| Compound | Symmetry | System | Method | Remark | Result |
|---|---|---|---|---|---|
| ordered HfS<sub>0.5</sub>SeTe<sub>0.5</sub> | P3m1 | neutral vacant hafnium site (next to 3 Se and 3 Te), 24-atom supercell | LDA | doubtful | average DOS within approximately ±0.4 eV of the Fermi level 0.230 states/eV per atom |
| beta-CdIn<sub>2</sub>Se<sub>4</sub> | I-4 | neutral native cadmium interstitial, 35-atom simulation cell, with respect to the elemental phases | r2SCAN+D4 | doubtful: it includes the strain energy of another functional's geometry | formation energy 1.56 eV |
| ordered W<sub>0.75</sub>Mo<sub>0.25</sub>S<sub>1.5</sub>Te<sub>0.5</sub> | Pm | - | PBE+D3(BJ) | - | hole effective mass (harmonic mean over directions) 0.842 m₀ |
| Ti<sub>2</sub>AlN | P6<sub>3</sub>/mmc | tungsten at the titanium position, 1 out of 16 | PBE | - | average DOS within approximately ±0.4 eV of the Fermi level 0.428 states/eV per atom |
| TiSiC<sub>2</sub> | P3m1 | nitrogen at the carbon position (site 2 of 6), 1 out of 24 | r2SCAN | - | lattice constant a 3.184 Å; lattice parameter c 15.93 Å; average distance from the dopant site to its 4 nearest neighbors 1.970 Å; per-atom volume change ΔV/V<sub>0</sub> -0.349 % |
| ZrPI | P3m1 | atomically thin sheet, 1L | LDA | - | hole effective mass (harmonic mean over directions) 0.310 m₀ |
| Cu | - | (111) film, about 8 Å thick, with Pd for the outermost Cu | PBE | doubtful | electron work function 5.08 eV |
| Pb2SnSeTe2 | Imm2 | (100) surface, 8.9 Å film | HSE06 | - | calculated E<sub>g</sub> (direct) 1.029 eV |
| LaPt<sub>5</sub> | P6/mmm | - | PW91 | - | average DOS within approximately ±0.4 eV of the Fermi level 0.699 states/eV per atom |
| Co<sub>2</sub>NiSi<sub>6</sub> | P-3m1 | (11-20) surface, 3.8 Å thick layer | PBEsol | - | surface energy per unit area 1.80 J m⁻² |
| Sc3Al2N5 | C2/m | C substituting for N (next to 4 Al and 2 Sc), 1 in 15 | PBEsol | - | substitutional energy 4.16 eV |
| ZrSiS | P4/nmm | neutral vacant silicon site, 24-atom simulation cell, -2.4% equibiaxial strain parallel to (001) | LAK | - | calculated HOMO-LUMO gap 0.000 eV |
| ZnGeN<sub>2</sub> | R3m | (11-20) surface, 9.7 Å thick layer | PBE | - | mean NN distance 1.866 Å; slab thickness d between the centres of the outermost atoms 8.662 Å; min. internuclear distance 1.757 Å |
| Li2AlGaO4 | C2221 | - | PBE | - | average bond length from Ga to its 4 closest atoms 1.869 Å |
| tetragonal gamma-LiAlO<sub>2</sub> | - | (001) surface, 4.7 Å thick layer | HSE06@PBE | - | calculated E<sub>g</sub> (direct) 5.081 eV |
| Ta2AsPO10 | C2 | - | PBEsol | - | volume per atom 13.3 Å^3/atom |